| crystal | symmetry | case | method | remark | result |
|---|---|---|---|---|---|
| ScCu24Al7 | #225 | dilute Sc solute | r2SCAN | - | dopant heat of solution ΔH_sol -0.07 eV; dopant solution energy at the solubility limit 1.01 eV; change in supercell volume induced by a single dopant atom 7.1 Å3 |
| TiCu24Al7 | #225 | dilute Ti solute | r2SCAN | with the Ti on Cu | dopant heat of solution ΔH_sol -0.01 eV; dopant solution energy at the solubility limit 0.60 eV; change in supercell volume induced by a single dopant atom 6.5 Å3; Eb (solute–vacancy) -0.24 eV |